RbBC4N4 (rubidium tetracyanoborate) (I41/a), indium atom occupying a boron lattice site, 1 in 4 | r²SCAN+rVV10 | substitution energy: 1.98 eV
barium ruthenium nickel oxide (Ba3Ru2NiO9) (P-3m1), manganese atom occupying a ruthenium lattice site, 1 in 4 | optB88-vdW (remark: not the ground state; doubtful: it includes the strain energy of another functional's geometry) | substitution energy: -1.99 eV
zirconium telluride (Zr5Te6) (P-3m1), ruthenium atom occupying a zirconium lattice site (site 1 of 4), 1 in 15 | optB86b-vdW (remark: doubtful: it includes the strain energy of another functional's geometry) | substitution energy: 3.46 eV
SrB6 (strontium hexaboride) (Pm-3m), calcium atom occupying a strontium lattice site, 1 in 8 | LDA (remark: doubtful: it includes the strain energy of another functional's geometry) | substitution energy: 0.42 eV
hafnium titanium nitride (Hf3TiN4) (C2/m), oxygen atom occupying a nitrogen lattice site (site 1 of 5), 1 in 24 | HSE (remark: doubtful: it includes the strain energy of another functional's geometry) | substitution energy: -1.10 eV
Y7Ga3N2 (P2/m), In substituting for Ga (12-fold site), 1 in 6 | GGA-PBEsol | substitution energy: -0.15 eV
Ti-Nb-V compound TiNbV4 (F-43m), tungsten atom occupying a niobium lattice site, 1 in 4 | HSE | substitution energy: -0.45 eV
Ga4InP4As (Cm), tin atom occupying a gallium lattice site (site 3 of 4), 1 in 12 | r²SCAN+rVV10 | substitution energy: 1.98 eV
ferroelectric lithium niobate, gold atom occupying a lithium lattice site, 1 in 8 | HSE | substitution energy: 5.76 eV
Hf2ZrTaS8 (Cm), N substituting for S (site 6 of 8), 1 in 16 | OFR2 (remark: doubtful: it includes the strain energy of another functional's geometry) | substitution energy: 0.18 eV
SrTi2Nb2O6 (Cmmm), N substituting for O (3-fold site), 1 in 18 | r²SCAN (remark: doubtful: it includes the strain energy of another functional's geometry) | substitution energy: 3.20 eV
nickel indium selenide (Ni5InSe) (P4/mmm), bromine atom occupying a selenium lattice site, 1 in 4 | r²SCAN | substitution energy: 2.19 eV